Calculations on a silicon vacancy near the interface of HfO$_{2}$/SiO$_{2}$ on the (001) surface of Si (1.7 Å inside the Si from Si/SiO$_{2}$ interface 1 (top (001) face of Si), site with 4 bonds to Si) with hybrid DFT (HSE06) (remark: one site in one model) yield a total spin magnetization in charge state -2 of 0.00 μ_B and a d(Si–Si), shortest across the vacancy in the -2 charge state of 3.25 Å.

With optB88-vdW//rev-vdW-DF2, we obtain for the elementary step CHCF* + * → CCF* + H* on Ir(100) (remark: not checked against measurements) a reaction energy E$_{rxn}$, non-interacting separate adsorbates of 0.52 eV.

Calculations on substitutional S paired with a single vacancy in diamond (carbon) (total spin moment of 0 μB in the 0 charge state and 1 μB in the -1 charge state) with DFT (r2SCAN) (remark: this method missed its lab check) yield a (0/1-) thermodynamic transition level above the valence band edge of 3.03 eV and a (0/1-) thermodynamic transition level below the conduction band edge of 1.33 eV.

With TASK, we obtain for interstitial hydrogen close to the interface between pseudomorphic Al$_{0.5}$Ga$_{0.5}$N and GaN(0001) (0.1 Å into the Al0.5Ga0.5N from interface 2, the N face, (000-1), of GaN against Al0.5Ga0.5N, bonded to 1 Ga + 1 N at charge +1, bonded to 2 Al + 1 Ga at charge -1) (remark: one site in one model; shallow levels aren't counted) a preferred charge state in the p-type limit (Fermi level at the GaN VBM) of 1 e and a stable charge state at the CBM of GaN of -1 e.